Computed values

Calculations on the point defect N_i in β-trisilicon tetranitride (charge -2, spin 1/2, about C1 symmetry, nucleus: N with 3 Si at 1.70 to 1.86 Å, 2.07 Å from the atom with the most spin) with r2SCAN on HSE06 geometries (remark: this charge is never the stable one) yield a quadrupole coupling eQVzz/h of ¹⁴N of 0.49 MHz and a net spin on the atom (in its Voronoi cell) of 0.349 electrons.
Calculations on the V_Ga-H_i complex in hexagonal gallium mononitride (charge +1, spin 3/2, about Cs symmetry, nucleus: N with 4 Ga at 1.94 to 1.96 Å, 2.99 Å from the atom with the most spin, mean of 4 alike) with r2SCAN on HSE06 geometries (remark: a state with opposed spins is lower; the ground state is unsure) yield a quadrupole coupling eQVzz/h of ¹⁴N of 0.24 MHz and a net spin on the atom (in its Voronoi cell) of 0.051 electrons.
Calculations on interstitial Al in wurtzite AlN [P63mc] (charge +2, spin 1/2, about C3v symmetry, nucleus: N with 4 Al at 1.87 to 1.89 Å, 5.7 Å from the atom with the most spin, mean of 3 alike) with HSE (remark: this charge is never the stable one) yield a quadrupole coupling eQVzz/h of ¹⁴N of -0.17 MHz, a field-gradient asymmetry η of 0.24, a net spin on the atom (in its Voronoi cell) of 0.006 electrons, a net s spin on the atom (in its PAW sphere) of 0.001 electrons and a net p spin on the atom (in its PAW sphere) of 0.003 electrons.